compound	space group	system	functional	remark	base-10 logarithm of the solid solubility of nitrogen at 100 °C in atoms per matrix atom	base-10 logarithm of the solid solubility of nitrogen at 400 °C in atoms per matrix atom	base-10 logarithm of the solid solubility of nitrogen at 800 °C in atoms per matrix atom
MoP	P6̄m2, no. 187	N interstitial, in equilibrium with NH₃ and H₂ at 1 bar each, compound phases excluded	RPBE on rescaled r2SCAN geometries	not checked against measurements	-45.0	-24.5	-14.8